Computed values

| crystal | space group | case | functional | distance from the Hf atom to its nearest neighbour, N (charge +1) [Å] | displacement of the Hf atom from the lattice site (charge +1) [Å] | distance from the Hf atom to its nearest neighbour, N (charge 0) [Å] | displacement of the Hf atom from the lattice site (charge 0) [Å] | distance from the Hf atom to its nearest neighbour, N (charge -1) [Å] | displacement of the Hf atom from the lattice site (charge -1) [Å] |
|---|---|---|---|---|---|---|---|---|---|
| Al7BN8 | Cm, #8 | Hf substituting for B, ordered phase of the alloy | DD-RSH-CAM | 2.04 | 0.17 | 2.07 | 0.32 | 2.05 | 0.19 |